{"formula": "Sc2RhAl3", "sg": "#194", "xc": "r2SCAN", "nearest neighbours (Rh–Al) [Å]": 2.60, "nearest neighbours (Sc–Al) [Å]": 3.01}
{"formula": "Sc2Zn3Ga4", "sg": "#64", "xc": "r2SCAN", "resistivity times mean free path along worst axis [×10⁻¹⁶ Ω m²]": 23.1}